Computed values

* Ge(111), with one H on each top Ge atom, etch step (*Ge)3GeH + H2O(g) + NH3(g) → (*Ge)3Ge(OH) + H2(g) + NH3(g) (H2O replacing H, with NH3 as the proton's relay), 1.25 nm² cell: r2SCAN+rVV10 length of the new Ge-O bond in the product 1.81 Å
* dried non-crystalline SiO2 featuring exposed, strained Si sites and free OH groups at an areal density of 1.4 nm⁻², reaction Ge2H6 → GeH3* + GeH3* (opening one of the surface's Si-O bonds), slab cell with a surface area of 1.45 nm²: r2SCAN+rVV10 (remark: one patch of a glass that a learned potential made; the slab has a lower form) length of the new Ge-O bond in the product 1.83 Å, length of the new Ge-Si bond in the product 2.36 Å
* OH-terminated amorphous Al2O3 (7.2 OH nm⁻²), reaction GeH4 → GeH3* + H*, slab cell with a surface area of 1.11 nm²: r2SCAN+rVV10 (remark: one patch of a glass that a learned potential made; the slab has a lower form) length of the new Ge-O bond in the product 1.89 Å, length of the new H-Al bond in the product 1.60 Å
* Si0.5Ge0.5(100)-(2×1), with one H on each dimer atom, etch step (*Si)2Ge(OH)2 + H2O(g) → (*Si)Ge(OH)3 + *SiH (H2O breaking the Ge-Si back bond; once the site has reacted with 1 H2O), at the Ge that starts bonded to O at 1.79, O at 1.80, Si at 2.40 and Si at 2.41 Å, whose 2.41 Å bond breaks, 1.22 nm² cell: r2SCAN+rVV10 (remark: one random arrangement of the alloy) length of the new Ge-O bond in the product 1.79 Å, length of the new Si-H bond in the product 1.49 Å